First-principles data

Mo(110) surface with a 1/2 ML (2×1) oxygen overlayer in threefold sites, surface Mo atom (bonded to H, O and 10 Mo; 1.1 Å below the adsorbate-free surface's top heavy atom) beside intact adsorbed SiH3(NiPr2), coverage 0.89 per nm²
functional: RPBE ΔSCF on r2SCAN+rVV10 geometries
remark: its lab check passed, but had no case like this; at best metastable, as a reacted form is lower
Mo 3d5/2 core-level binding energy (CLBE, Fermi-level reference, aligned to one measured peak): 227.99 eV
Mo 3d5/2 core-level shift with respect to the substrate line: 0.10 eV